{"compound": "Co substituting for Si at the coincidence interface of B20 CoSi(001) with two sheets of graphene", "system": "most stable site, one antisite atom per 0.77 nm², matched at 4:15 surface cells, rotated by 15°, graphene strained by 0.8% and -3%", "method": "r²SCAN+rVV10", "remark": "an idealized interface, with no sites tried inside the graphene; the host has moments that may be an artifact; the interface was relaxed in a higher electronic state", "shortest Co-Co bond length at the antisite atom [Å]": 2.28, "smallest Co-Si interatomic spacing involving the antisite atom [Å]": 2.58, "Bader charge of the Co antisite [e]": 0.20, "Hirshfeld local moment of the Co antisite [μB]": 1.88, "volume of the Voronoi cell centred on the Co antisite atom [Å3]": 13.3}